| crystal | symmetry | method | remark | energy relative to the composition-weighted average of BeCd3Te4 and BeHg3Te4 in their I-42m forms [meV/atom] |
|---|---|---|---|---|
| BeCd2HgTe4 | I-42m | WC | doubtful: it includes the strain energy of another functional's geometry | 0.436 |